DFT results

compound	space group	case	observed	theory	bulk elastic modulus [GPa]
CoCu	P-6m2	-	-	EAM (force field)	141
Cd$_3$ZnTe$_4$	#215	-	-	LDA	49
LuScO$_2$I$_2$	#99	-	-	PBE+D3(BJ)	41
Ti$_2$HfTa$_2$Si$_5$	#160	-	-	PET-OMAD-S (machine-learned potential)	132
NaAlGe	F-43m	-	-	MACE-MPA-0 (machine-learned potential)	42
GaAsP$_2$Se$_6$	#146	-	-	rVV10	24
beta-Be	-	-	Be (P63/mmc): bulk modulus = 120.4 GPa (300 K)	PET-OMAD-S (machine-learned potential)	116
MgCdSe2	I-42d	-	-	MACE-MPA-0 (machine-learned potential)	42
YSbI6	R3	-	-	PET-MAD-S 1.6+D3(BJ) (machine-learned potential)	11
ZrSSe	#156	-	-	MACE-MPA-0+D3(BJ) (machine-learned potential)	35
TiAlN$_2$	#123	-	-	MACE-MPA-0 (machine-learned potential)	236
C15 NaPt$_2$	-	-	-	r2SCAN	139
Ge3Sb4	P63/m	-	-	PET-OMAD-S (machine-learned potential)	29
CdIn2SnO6	P-6m2	-	-	SevenNet-l3i5 (machine-learned potential)	112
LiNaIn2Se4	I-4	-	-	MACE-MPA-0+D3(BJ) (machine-learned potential)	35
NiZnSn$_2$	#164	-	-	r2SCAN	85
CdZnSSe	P3m1	on the lattice of HgZnSSe	-	CHGNet 0.3.0+D3(BJ) (machine-learned potential)	51
As$_2$SeTe$_2$	#166	-	-	PET-OMat-S+D3(BJ) (machine-learned potential)	45
Ta$_3$NbC$_4$	#187	-	-	MACE-MPA-0 (machine-learned potential)	298
Pb$_3$HfTi$_2$O$_9$	#25	-	-	MACE-MPA-0 (machine-learned potential)	70
NbW	#65	-	-	r2SCAN	244
GaAlInN$_3$	#156	-	-	PET-MAD-S 1.6 (machine-learned potential)	238
Ge$_5$Si$_7$	#156	-	-	PBE	77
AuAgSc2	Fm-3m	-	-	MACE-MPA-0 (machine-learned potential)	78